Relaxed structures from a DFT study of these cases:
- W on Zn's site with added H near the interface of amorphous HfO2 on amorphous InGaZn4O7
- W on Zn's site near the interface of amorphous HfO2 on amorphous InGaZn4O7

They can include metastable forms and reference structures, such as a clean host or a free molecule. Learned potentials proposed many of the starting structures, and made any amorphous part.

A periodic cell (Ga11HHf40In11O157WZn43, charge +3, net moment 2 μB), relaxed in r2SCAN:
264
Lattice="11 0 0 0 11 0 0 0 26.5684" pbc="T T T"
O 4.408 8.461 0.153
O 2.973 6.331 0.629
O 10.955 7.048 0.565
In 1.443 2.484 0.864
O 9.728 9.435 0.855
O 6.725 8.908 1.035
Zn 0.145 10.74 1.102
Zn 7.34 7.069 1.159
O 1.912 9.905 1.21
O 6.18 5.511 1.296
Zn 5.881 1.74 1.527
O 1.242 4.434 1.489
Zn 2.884 8.279 1.468
O 5.156 10.926 1.542
In 7.994 10.435 1.636
O 10.836 1.518 2.01
Zn 4.44 5.938 2.018
Zn 3.293 10.996 2.145
O 7.805 1.409 2.217
Zn 10.169 7.86 2.217
O 2.606 1.795 2.46
O 5.362 3.238 2.578
O 8.876 4.106 2.677
Zn 6.908 4.338 2.715
Zn 5.511 9.092 2.667
Ga 9.274 2.341 2.762
O 8.415 7.237 2.797
O 4.195 7.738 2.891
Zn 1.456 5.16 3.228
O 3.438 5.367 3.613
O 7.022 9.965 3.633
Zn 0.954 1.811 3.721
O 0.097 6.501 3.658
In 3.702 3.17 3.754
O 10.248 9.166 3.898
O 3.962 10.525 3.996
In 9.014 5.699 4.141
O 1.68 3.489 4.413
Zn 5.737 0.2 4.471
O 9.924 1.87 4.494
Zn 8.201 8.721 4.526
O 7.054 4.895 4.62
O 2.166 8.361 4.564
Ga 3.554 6.989 4.66
Zn 10.129 10.939 4.688
Ga 0.389 7.951 4.782
O 5.008 2.031 5.043
O 1.241 0.285 5.098
Ga 2.716 10.021 5.197
Zn 6.34 3.361 5.462
O 8.248 7.208 5.698
O 5.01 7.404 5.745
Zn 1.005 4.668 5.866
O 10.012 4.968 5.89
Zn 9.524 3.061 6.094
O 2.345 6.081 6.139
Zn 6.491 6.159 6.093
O 8.844 10.4 6.051
O 5.942 10.817 6.481
Ga 1.147 1.343 6.645
O 0.086 7.975 6.601
O 7.724 2.428 6.713
Zn 4.631 1.352 6.805
Ga 7.653 0.517 6.909
O 0.416 2.988 6.903
O 5.327 4.509 6.856
Zn 5.273 8.943 6.893
O 3.218 9.499 6.939
In 9.433 6.576 7.348
Zn 10.115 9.601 7.315
O 2.811 1.147 7.412
Zn 3.667 5.306 7.383
Zn 1.93 7.719 7.509
O 0.117 0.26 7.758
O 7.581 5.61 8.027
In 6.559 3.703 8.392
Ga 2.619 10.535 8.517
O 5.151 2.081 8.552
Zn 0.624 3.975 8.637
O 3.386 6.889 8.632
O 7.752 0.29 8.721
O 6.126 8.367 8.691
O 9.329 8.451 8.722
O 10.717 5.69 8.784
O 2.574 4.178 8.9
O 1.536 9.092 9.005
Zn 3.28 2.406 9.275
Ga 0.226 1.012 9.45
Zn 5.776 0.528 9.472
Zn 4.285 8.377 9.518
O 10.641 2.7 9.726
In 6.751 6.491 9.736
O 4.166 10.334 9.679
O 2.024 0.866 9.875
In 7.696 9.398 9.859
O 5.279 5.034 10.145
In 10.857 8.975 10.212
O 7.254 3.188 10.346
In 3.247 5.652 10.331
Zn 8.263 1.448 10.394
O 10.155 0.027 10.532
Ga 10.292 5.968 10.527
O 6.886 0.076 11.015
O 8.479 6.074 11.015
O 3.964 2.204 11.225
O 0.513 7.21 11.207
O 6.609 7.898 11.341
Zn 5.538 3.428 11.364
O 3.697 7.623 11.356
O 9.096 8.93 11.456
In 3.387 0.131 11.586
Zn 10.83 2.739 11.642
Zn 8.474 4.172 11.658
O 10.566 4.664 11.816
O 9.003 2.218 12.125
O 2.512 4.987 12.188
Zn 2.004 8.158 12.159
O 1.706 10.034 12.214
Zn 9.534 10.642 12.321
Zn 2.665 2.996 12.44
Ga 5.159 8.077 12.421
Zn 8.263 7.573 12.529
Zn 6.453 0.131 12.848
O 4.929 9.876 12.821
Zn 0.783 5.645 12.914
O 0.978 2.089 12.991
O 5.044 3.997 13.223
O 8.294 0.242 13.682
O 3.432 0.854 13.747
O 8.123 4.289 13.655
O 6.408 1.896 13.752
Ga 8.283 2.209 13.849
Zn 3.634 5.281 13.803
O 5.302 6.773 13.767
Zn 6.421 5.124 13.918
O 1.447 7.285 13.897
Zn 1.438 10.965 13.868
O 10.161 9.649 13.975
O 9.618 6.829 14.127
O 7.438 8.536 14.201
O 2.815 3.301 14.466
Hf 4.681 2.389 14.677
W 10.83 8.085 14.736
Zn 4.273 10.417 14.698
O 0.212 4.788 14.836
Hf 0.862 2.699 14.955
O 9.689 2.709 15.165
O 4.272 8.645 15.343
O 1.497 9.394 15.316
Hf 8.369 9.992 15.268
Hf 9.086 4.889 15.402
H 0.749 5.361 15.414
O 0.8 0.812 15.538
Hf 6.087 7.704 15.542
O 3.052 5.797 15.583
O 7.204 5.962 15.706
Hf 2.569 7.724 15.912
O 4.954 0.784 16.049
O 4.995 3.824 16.112
O 7.778 0.701 16.234
O 0.615 7.183 16.348
O 9.903 9.012 16.311
O 7.82 3.672 16.416
O 6.767 9.37 16.532
O 1.627 3.321 16.779
Hf 3.282 4.474 17.126
Hf 1.068 10.477 17.122
O 5.248 6.782 17.243
O 9.568 5.758 17.289
Hf 8.744 2.066 17.392
Hf 6.095 0.081 17.523
Hf 6.5 4.849 17.505
O 2.59 8.774 17.662
O 10.427 0.722 17.916
Hf 10.263 7.535 17.866
O 2.148 0.793 17.988
O 10.176 3.283 18.183
O 2.829 6.104 18.274
Hf 0.969 2.313 18.535
O 4.872 4.284 18.547
Hf 4.13 7.754 18.641
O 8.687 8.527 18.748
O 0.165 9.393 18.705
O 4.977 9.758 18.658
O 7.797 0.558 18.755
O 7.614 3.21 18.757
O 7.524 5.881 18.938
O 5.265 1.444 19.112
O 2.448 3.668 19.125
Hf 9.143 4.674 19.401
O 0.483 6.954 19.405
Hf 9.486 10.487 19.575
O 5.661 7.437 19.927
Hf 4.286 3.111 20.103
Hf 1.826 5.472 20.121
Hf 7.719 7.619 20.294
Hf 4.489 10.862 20.336
O 0.082 4.388 20.354
Hf 1.184 8.711 20.386
O 2.538 10.206 20.413
O 0.89 1.779 20.462
O 2.978 7.47 20.484
Hf 7.346 1.947 20.561
O 9.247 1.18 20.72
O 9.098 6.317 20.915
O 8.684 3.612 20.998
O 5.944 3.392 21.131
O 8.665 9.372 21.094
O 0.05 10.295 21.075
O 6.332 0.262 21.216
O 3.542 1.48 21.188
O 3.505 4.777 21.211
Hf 10.438 2.705 21.602
Hf 4.805 7.379 21.777
Hf 1.77 0.537 21.903
O 4.669 9.449 21.86
O 0.086 7.956 22.071
O 1.361 5.837 22.248
O 6.797 8.082 22.199
O 5.888 5.861 22.567
O 7.495 2.2 22.748
Hf 10.062 6.024 22.727
O 1.617 3.051 22.794
Hf 9.939 9.747 22.799
O 10.931 1.054 22.901
Hf 6.384 10.084 22.874
O 1.849 9.615 23.015
Hf 6.53 3.984 23.068
Hf 2.835 4.505 23.133
O 10.331 3.997 23.176
O 3.595 7.159 23.355
Hf 1.603 7.611 23.503
O 8.26 10.652 23.52
O 4.583 3.434 23.641
O 8.24 5.37 23.57
O 9.036 7.929 23.625
O 2.38 0.907 23.869
Hf 7.123 7.045 24.105
O 5.696 0.489 24.214
Hf 0.581 2.298 24.529
O 5.978 8.769 24.541
O 0.022 6.625 24.556
Hf 7.772 1.354 24.674
O 10.839 9.558 24.677
O 2.431 5.589 24.807
Hf 4.082 1.83 24.924
Zn 9.193 3.978 24.925
O 9.589 1.94 24.998
O 7.245 3.424 25.023
Hf 1.916 10.314 25.133
O 5.645 5.954 25.181
O 2.192 8.281 25.315
Hf 3.952 7.005 25.493
O 2.419 2.88 25.558
Hf 9.899 8.056 25.701
O 0.015 3.963 25.751
O 3.714 10.966 25.815
O 8.155 7.126 25.914
O 0.837 0.815 26.058
Hf 5.555 10.052 26.2
O 7.324 0.185 26.271
Zn 5.978 4.305 26.323
O 5.167 2.51 26.401
Hf 1.101 5.568 26.412

A periodic cell (Ga11HHf40In11O157WZn43, charge +5), relaxed in HSE06:
264
Lattice="11 0 0 0 11 0 0 0 26.5684" pbc="T T T"
O 4.41 8.471 0.142
O 2.969 6.343 0.612
O 10.96 7.053 0.557
In 1.462 2.49 0.864
O 9.73 9.443 0.873
O 6.729 8.912 1.028
Zn 7.341 7.07 1.147
Zn 0.155 10.749 1.093
O 6.174 5.516 1.304
O 1.912 9.919 1.253
Zn 2.874 8.286 1.435
Zn 5.899 1.739 1.506
O 1.25 4.434 1.47
O 5.154 10.927 1.543
In 7.987 10.437 1.61
O 10.861 1.531 2.011
Zn 4.432 5.973 2.004
Zn 3.295 0.011 2.158
O 7.835 1.391 2.21
Zn 10.18 7.853 2.211
O 2.617 1.815 2.46
O 5.395 3.207 2.611
Zn 5.501 9.108 2.637
Ga 9.292 2.337 2.74
O 8.884 4.096 2.679
Zn 6.915 4.343 2.704
O 8.429 7.217 2.802
O 4.176 7.759 2.891
Zn 1.47 5.154 3.206
O 3.449 5.374 3.609
O 7.021 9.954 3.628
Zn 0.967 1.82 3.723
In 3.714 3.175 3.732
O 0.105 6.49 3.674
O 10.24 9.153 3.926
O 3.951 10.537 4.023
In 9.034 5.671 4.129
O 1.707 3.494 4.413
Zn 8.195 8.646 4.426
Zn 5.731 0.188 4.477
O 9.931 1.873 4.479
O 7.078 4.881 4.616
Ga 3.548 7.002 4.638
O 2.155 8.36 4.605
Zn 10.108 10.941 4.679
Ga 0.382 7.938 4.794
O 1.243 0.294 5.113
O 4.994 2.048 5.056
Ga 2.703 10.025 5.207
Zn 6.333 3.365 5.457
O 8.245 7.19 5.692
O 4.991 7.404 5.743
Zn 1.012 4.649 5.862
O 10.015 4.957 5.885
Zn 6.483 6.167 6.03
Zn 9.531 3.047 6.074
O 2.341 6.072 6.144
O 8.861 10.476 6.084
O 5.945 10.833 6.493
O 0.072 7.958 6.612
Ga 1.155 1.329 6.665
O 7.721 2.445 6.735
Zn 4.622 1.361 6.806
Ga 7.644 0.542 6.927
O 0.414 2.967 6.912
O 5.358 4.535 6.869
Zn 5.266 8.954 6.873
O 3.203 9.504 6.955
In 9.421 6.553 7.325
Zn 10.098 9.594 7.282
O 2.816 1.143 7.436
Zn 3.69 5.334 7.359
Zn 1.937 7.719 7.506
O 0.188 0.204 7.789
O 7.607 5.595 8.084
In 6.575 3.712 8.386
Ga 2.602 10.521 8.536
O 5.165 2.106 8.551
O 3.393 6.873 8.638
O 7.734 0.303 8.739
Zn 0.589 3.957 8.656
O 6.12 8.358 8.666
O 9.278 8.45 8.686
O 10.649 5.661 8.792
O 2.546 4.166 8.925
O 1.551 9.06 9.056
Zn 3.276 2.397 9.268
Zn 5.757 0.553 9.483
Ga 0.258 0.979 9.468
Zn 4.289 8.366 9.517
O 10.637 2.647 9.736
In 6.74 6.485 9.732
O 4.174 10.326 9.687
In 7.644 9.41 9.815
O 2.048 0.851 9.893
O 5.28 5.034 10.139
In 10.785 8.945 10.135
O 7.267 3.21 10.348
In 3.259 5.622 10.309
Zn 8.237 1.466 10.397
Ga 10.221 5.967 10.521
O 10.215 10.972 10.54
O 6.873 0.082 11.024
O 8.43 6.093 11.071
O 3.984 2.185 11.222
O 0.429 7.225 11.17
Zn 5.539 3.427 11.35
O 3.675 7.586 11.342
O 6.517 7.911 11.276
O 9.014 8.942 11.397
In 3.439 0.125 11.587
Zn 10.807 2.711 11.653
Zn 8.464 4.162 11.705
O 10.528 4.646 11.775
Zn 1.958 8.164 12.009
O 8.996 2.156 12.152
O 2.527 4.97 12.17
O 1.818 10.027 12.257
Zn 9.478 10.637 12.277
Ga 5.113 8.05 12.42
Zn 2.703 2.972 12.466
Zn 8.13 7.636 12.474
Zn 6.487 0.1 12.869
Zn 0.786 5.56 12.871
O 4.964 9.835 12.867
O 0.994 2.105 12.99
O 5.066 3.951 13.221
O 8.363 0.164 13.742
O 3.492 0.827 13.734
O 8.156 4.262 13.687
O 5.303 6.739 13.742
O 6.456 1.842 13.807
Zn 3.677 5.283 13.767
O 1.321 7.305 13.788
O 10.348 9.477 13.772
Ga 8.316 2.165 13.894
Zn 1.527 10.978 13.861
Zn 6.421 5.034 14.017
O 7.444 8.477 14.196
O 9.65 6.832 14.406
O 2.836 3.25 14.493
Hf 4.704 2.352 14.695
W 10.91 8.081 14.706
Zn 4.265 10.348 14.729
O 0.211 4.748 14.762
Hf 0.878 2.669 14.967
O 9.698 2.659 15.214
H 0.746 5.308 15.349
Hf 8.305 9.93 15.33
Hf 9.093 4.866 15.45
O 4.177 8.565 15.39
O 1.463 9.276 15.427
O 0.863 0.755 15.505
O 3.024 5.784 15.514
Hf 6.024 7.662 15.524
O 7.177 5.931 15.712
O 4.932 0.757 16.057
O 4.998 3.824 16.101
Hf 2.544 7.629 16.165
O 9.87 8.957 16.242
O 7.771 0.658 16.268
O 0.555 7.118 16.325
O 7.806 3.651 16.422
O 6.69 9.371 16.473
O 1.594 3.349 16.766
Hf 3.276 4.481 17.082
Hf 1.103 10.524 17.172
O 9.544 5.76 17.32
O 5.277 6.806 17.258
Hf 8.744 2.061 17.402
Hf 6.08 0.109 17.547
Hf 6.504 4.85 17.531
O 2.585 8.854 17.795
O 10.445 0.744 17.908
Hf 10.231 7.549 17.878
O 2.149 0.875 18.007
O 2.815 6.236 18.069
O 10.155 3.297 18.168
O 4.842 4.326 18.529
Hf 0.954 2.383 18.562
Hf 4.191 7.802 18.682
O 8.672 8.541 18.736
O 0.136 9.404 18.685
O 5.016 9.766 18.685
O 7.8 0.579 18.767
O 7.611 3.227 18.762
O 7.519 5.888 18.957
O 5.253 1.451 19.088
O 2.448 3.757 19.077
Hf 9.136 4.683 19.405
O 0.497 6.976 19.38
Hf 9.485 10.512 19.588
O 5.684 7.439 19.954
Hf 4.28 3.142 20.094
Hf 1.806 5.502 20.126
O 0.099 4.381 20.312
Hf 7.734 7.631 20.309
Hf 1.201 8.74 20.353
O 2.554 10.221 20.432
Hf 4.499 10.897 20.352
O 0.901 1.809 20.471
O 3.004 7.454 20.452
Hf 7.358 1.971 20.578
O 9.261 1.2 20.722
O 9.125 6.33 20.896
O 8.697 3.62 21.001
O 5.938 3.412 21.114
O 8.681 9.384 21.088
O 0.063 10.31 21.056
O 6.333 0.288 21.217
O 3.543 1.511 21.172
O 3.477 4.763 21.2
Hf 10.45 2.724 21.617
Hf 4.818 7.407 21.798
Hf 1.772 0.558 21.905
O 4.685 9.471 21.857
O 0.105 7.982 22.054
O 1.361 5.853 22.218
O 6.81 8.097 22.204
O 5.872 5.882 22.582
O 7.482 2.221 22.743
Hf 10.045 6.06 22.734
O 1.588 3.062 22.801
Hf 9.958 9.767 22.797
O 10.936 1.059 22.899
Hf 6.397 10.102 22.876
O 1.836 9.644 23.024
Hf 6.517 4.003 23.063
Hf 2.818 4.508 23.125
O 10.32 4.046 23.158
O 3.584 7.189 23.348
Hf 1.599 7.63 23.497
O 8.27 10.669 23.513
O 4.568 3.452 23.636
O 8.225 5.399 23.551
O 9.049 7.944 23.624
O 2.392 0.93 23.863
Hf 7.127 7.064 24.119
O 5.705 0.505 24.213
Hf 0.582 2.301 24.543
O 0.03 6.646 24.55
O 5.98 8.79 24.53
Hf 7.767 1.37 24.666
O 10.843 9.57 24.678
O 2.428 5.609 24.788
Hf 4.085 1.845 24.926
Zn 9.193 3.987 24.905
O 9.586 1.959 24.982
O 7.243 3.443 25.003
Hf 1.924 10.332 25.111
O 5.647 5.985 25.188
O 2.195 8.304 25.304
Hf 3.946 7.023 25.479
O 2.421 2.889 25.564
O 0.018 3.974 25.734
Hf 9.911 8.069 25.699
O 3.718 10.98 25.805
O 8.17 7.138 25.912
O 0.847 0.825 26.056
Hf 5.553 10.063 26.193
O 7.317 0.202 26.267
Zn 5.975 4.325 26.308
O 5.172 2.529 26.399
Hf 1.102 5.57 26.394

A periodic cell (Ga11HHf40In11O157WZn43, charge +4, net moment 1 μB), relaxed in HSE06:
264
Lattice="11 0 0 0 11 0 0 0 26.5684" pbc="T T T"
O 4.401 8.475 0.159
O 2.963 6.353 0.624
O 10.953 7.051 0.551
In 1.471 2.472 0.866
O 9.732 9.443 0.86
O 6.73 8.911 1.024
Zn 7.345 7.068 1.145
Zn 0.172 10.735 1.091
O 6.18 5.509 1.308
O 1.9 9.902 1.369
Zn 5.9 1.737 1.5
O 1.254 4.422 1.468
Zn 2.876 8.281 1.465
O 5.152 10.927 1.544
In 7.991 10.436 1.598
O 10.868 1.527 2.009
Zn 4.438 5.972 2.008
Zn 3.301 0.004 2.191
O 7.842 1.389 2.204
Zn 10.183 7.854 2.209
O 2.626 1.814 2.469
O 5.402 3.2 2.615
Zn 5.514 9.104 2.639
Ga 9.3 2.328 2.746
O 8.889 4.088 2.694
Zn 6.918 4.341 2.717
O 8.435 7.212 2.801
O 4.199 7.749 2.912
Zn 1.48 5.146 3.204
O 3.459 5.366 3.615
O 7.035 9.952 3.626
Zn 0.974 1.811 3.727
In 3.726 3.17 3.744
O 0.115 6.481 3.675
O 10.252 9.143 3.924
O 3.971 10.528 4.042
In 9.036 5.672 4.139
O 1.714 3.489 4.413
Zn 8.21 8.653 4.446
Zn 5.75 0.176 4.492
O 9.941 1.857 4.482
O 7.081 4.875 4.631
O 2.171 8.345 4.62
Ga 3.569 6.988 4.66
Zn 10.125 10.925 4.697
Ga 0.394 7.929 4.795
O 1.254 0.281 5.117
O 5.007 2.037 5.063
Ga 2.718 10.011 5.219
Zn 6.351 3.351 5.476
O 8.264 7.186 5.697
O 5.011 7.388 5.769
Zn 1.016 4.648 5.86
O 10.019 4.948 5.887
Zn 9.538 3.037 6.083
Zn 6.503 6.149 6.075
O 8.869 10.44 6.089
O 2.354 6.059 6.154
O 5.96 10.815 6.503
O 0.077 7.948 6.612
Ga 1.159 1.321 6.667
O 7.735 2.421 6.737
Zn 4.633 1.346 6.812
Ga 7.662 0.518 6.941
O 0.431 2.965 6.905
O 5.347 4.506 6.877
Zn 5.281 8.936 6.905
O 3.23 9.496 6.961
In 9.432 6.548 7.341
Zn 10.109 9.579 7.319
O 2.82 1.13 7.432
Zn 3.683 5.312 7.391
Zn 1.932 7.703 7.52
O 0.154 0.226 7.779
O 7.589 5.602 8.061
In 6.55 3.712 8.411
Ga 2.619 10.515 8.536
O 5.171 2.073 8.559
O 7.749 0.268 8.748
Zn 0.623 3.945 8.651
O 3.386 6.871 8.656
O 6.135 8.351 8.718
O 9.314 8.435 8.729
O 10.697 5.656 8.773
O 2.578 4.16 8.926
O 1.531 9.077 9.018
Zn 3.29 2.384 9.283
Zn 5.778 0.51 9.478
Ga 0.249 0.973 9.468
Zn 4.297 8.356 9.541
O 10.661 2.653 9.732
O 4.173 10.317 9.692
In 6.776 6.476 9.764
O 2.043 0.841 9.887
In 7.69 9.376 9.884
O 5.293 5.029 10.134
In 10.836 8.951 10.199
O 7.255 3.192 10.345
In 3.266 5.628 10.335
Zn 8.237 1.453 10.401
Ga 10.29 5.95 10.512
O 10.196 10.98 10.546
O 6.89 0.055 11.029
O 8.492 6.055 11.012
O 3.974 2.179 11.228
O 0.499 7.207 11.169
O 6.628 7.867 11.349
Zn 5.539 3.416 11.37
O 3.725 7.591 11.361
O 9.082 8.912 11.456
In 3.415 0.113 11.593
Zn 10.818 2.708 11.653
Zn 8.486 4.165 11.686
O 10.571 4.638 11.782
O 8.994 2.183 12.133
Zn 2.016 8.13 12.122
O 2.508 4.976 12.17
O 1.771 10.008 12.236
Zn 9.464 10.648 12.298
Ga 5.185 8.056 12.431
Zn 2.685 2.987 12.459
Zn 8.318 7.546 12.587
O 4.945 9.848 12.834
Zn 6.464 0.11 12.871
Zn 0.749 5.614 12.92
O 0.991 2.083 12.99
O 5.037 3.977 13.215
O 8.307 0.223 13.718
O 3.466 0.828 13.729
O 8.117 4.26 13.663
O 6.415 1.88 13.76
Zn 3.644 5.297 13.773
O 5.293 6.751 13.765
O 1.4 7.266 13.846
Ga 8.287 2.201 13.875
O 10.195 9.595 13.91
Zn 1.507 10.979 13.86
Zn 6.396 5.059 14.009
O 9.591 6.784 14.189
O 7.394 8.542 14.201
O 2.82 3.262 14.477
Hf 4.685 2.369 14.683
W 10.902 8.147 14.69
Zn 4.263 10.373 14.717
O 0.217 4.76 14.817
Hf 0.859 2.681 14.961
O 9.69 2.676 15.187
Hf 8.325 9.958 15.303
Hf 9.097 4.968 15.376
H 0.75 5.342 15.383
O 4.201 8.599 15.372
O 1.501 9.338 15.359
O 0.838 0.779 15.515
O 3.029 5.78 15.543
Hf 6.037 7.699 15.537
O 7.169 5.969 15.708
O 4.937 0.773 16.045
O 4.998 3.832 16.093
Hf 2.536 7.659 16.053
O 7.764 0.688 16.251
O 0.55 7.162 16.307
O 9.832 8.969 16.289
O 7.821 3.703 16.386
O 6.716 9.383 16.514
O 1.615 3.321 16.768
Hf 3.276 4.479 17.101
Hf 1.083 10.502 17.141
Hf 8.745 2.105 17.348
O 9.541 5.77 17.299
O 5.242 6.806 17.251
Hf 6.089 0.107 17.529
Hf 6.506 4.854 17.505
O 2.567 8.819 17.732
Hf 10.222 7.564 17.848
O 10.436 0.749 17.901
O 2.143 0.831 17.998
O 10.165 3.298 18.18
O 2.801 6.181 18.152
Hf 0.956 2.346 18.535
O 4.851 4.305 18.523
O 7.605 3.239 18.726
Hf 4.152 7.793 18.657
O 8.666 8.55 18.75
O 0.132 9.412 18.685
O 4.987 9.774 18.669
O 7.796 0.59 18.753
O 7.514 5.901 18.942
O 5.259 1.459 19.1
O 2.437 3.726 19.091
Hf 9.137 4.696 19.385
O 0.479 6.982 19.378
Hf 9.47 10.518 19.565
O 5.659 7.448 19.943
Hf 4.273 3.142 20.088
Hf 1.804 5.507 20.099
O 0.076 4.412 20.337
Hf 7.714 7.635 20.294
Hf 4.487 10.893 20.335
Hf 1.18 8.737 20.35
O 2.538 10.223 20.413
O 0.885 1.82 20.463
Hf 7.344 1.969 20.544
O 2.98 7.473 20.457
O 9.241 1.195 20.723
O 9.097 6.334 20.9
O 8.677 3.62 20.973
O 5.932 3.409 21.113
O 8.659 9.394 21.087
O 0.046 10.313 21.053
O 6.321 0.287 21.213
O 3.527 1.508 21.158
O 3.48 4.788 21.188
Hf 10.426 2.729 21.597
Hf 4.8 7.409 21.785
Hf 1.759 0.562 21.877
O 4.667 9.472 21.855
O 0.085 7.983 22.052
O 1.353 5.866 22.226
O 6.791 8.1 22.201
O 5.862 5.885 22.584
O 7.481 2.219 22.737
Hf 10.043 6.052 22.714
O 1.601 3.097 22.819
Hf 9.929 9.76 22.776
O 10.938 1.079 22.892
Hf 6.38 10.104 22.867
O 1.837 9.643 22.999
Hf 6.516 4 23.051
Hf 2.83 4.543 23.115
O 10.306 4.035 23.151
O 3.569 7.167 23.341
O 8.219 5.396 23.549
Hf 1.584 7.632 23.488
O 8.253 10.664 23.518
O 4.567 3.458 23.637
O 9.034 7.941 23.616
O 2.398 0.939 23.832
Hf 7.112 7.062 24.106
O 5.691 0.507 24.212
Hf 0.577 2.317 24.53
O 0.022 6.646 24.543
O 5.957 8.788 24.53
Hf 7.763 1.372 24.657
O 10.842 9.559 24.654
O 2.427 5.607 24.805
Hf 4.079 1.848 24.919
Zn 9.182 3.99 24.898
O 9.58 1.961 24.981
O 7.233 3.442 25
Hf 1.913 10.342 25.052
O 5.635 5.993 25.196
O 2.2 8.322 25.289
Hf 3.935 7.035 25.483
O 2.411 2.874 25.576
O 0.008 3.981 25.729
Hf 9.904 8.066 25.686
O 3.697 10.975 25.798
O 8.162 7.138 25.904
O 0.846 0.809 26.041
Hf 5.537 10.065 26.192
O 7.302 0.207 26.264
Zn 5.968 4.328 26.303
O 5.161 2.53 26.399
Hf 1.096 5.564 26.398
